Li2CdGeO4 (space group Pmn21), substrate: ZnO(10-10) | r2SCAN | in-plane strain for the best simple epitaxial match to (10−10)-oriented ZnO 1.6 % | MCIA on ZnO(10−10) (mismatch ≤ 2%) 67 Å²